SevenNet-0 (machine-learned potential) predicts that SrHgF₄ (space group P4/mmm) has a lowest optical phonon at the zone centre (negative if imaginary) of -65.16 cm⁻¹.
GW (G₀W₀@r2SCAN) gives LaAlPAs (space group Cm) a computed band gap of 0.52 eV.
optPBE-vdW gives In₅P₂As₂Sb (space group Cm) an energy of formation of -0.18 eV per atom.
rVV10 gives Li₂TeI₆ (space group R3̄) an energy of formation of -0.98 eV per atom.
PET-OMat-S (machine-learned potential) gives HfTiCu4Al2 (space group P-6m2) a shear modulus (Hill average) of 69.82 GPa, a Young's modulus (Hill average) of 177.6 GPa, an elastic constant C11 of 224.9 GPa, an elastic constant C12 of 97.26 GPa, an elastic constant C13 of 68.91 GPa and an elastic constant C33 of 247.4 GPa.
PBEsol gives NbPd₆Zn (space group P4/mmm) a volume of 14.6 Å³ per atom.
r2SCAN predicts that BaSr₃Cu₄Sb₄ (space group C2/m) has a density of states within about 0.4 eV of the Fermi level of 0.162 states/eV per atom, a highest zone-centre vibration of the computed cell of 182.0 cm⁻¹ and an energy of mixing from BaCuSb and SrCuSb in the P63/mmc structure of 4.909 meV/atom.
HISS gives CsZn₄BiAs₂ (space group P4/mmm) a lowest optical phonon at the zone centre (negative if imaginary) of -29.49 cm⁻¹.
r2SCAN predicts that InGa₃As₄ (space group Pmm2) (+0.5% (010) biaxial strain) has a volume of 24.3 Å³ per atom.
PBEsol gives KCdP (space group P6₃/mmc) a lowest optical phonon at the zone centre (negative if imaginary) of 47.13 cm⁻¹, a mean lattice thermal conductivity at 300 K of 2.440 W/(m K), a lattice thermal conductivity along the c axis at 300 K of 1.005 W/(m K) and a mean lattice thermal conductivity at 300 K with a single isotope of each element of 2.481 W/(m K).
PBEsol+DMFT gives AlRh (space group Cmmm) a largest lasting moment of a d shell in the paramagnet of 0.057 μB, a largest instantaneous moment of a d shell of 1.121 μB and a mass enhancement of the quasiparticles of 1.070.
r2SCAN predicts that Y₂Ag₂Te₃Se (space group Cm) (remark: doubtful) has a static permittivity of 18.1.